Task: estimate the LAK on r²SCAN geometries result for an O atom (bonded to 2 In and 1 Zn; 3.95 Å from the defect) at an O vacancy holding two H (charge +2; as one H on metal and a hydroxyl; the missing O was bonded to 2 Ga and 1 Zn; nearest metals Ga at 1.7 Å, Ga at 1.9 Å, In at 4.0 Å, Ga at 4.0 Å and Zn at 4.2 Å) in low-density a-InGaZnO4 (ρ = 5.24 g/cm³) (remark: such values missed their lab check; a learned potential made the glass).
Answer: electric quadrupole coupling constant C_Q of the O-17 nucleus 4.84 MHz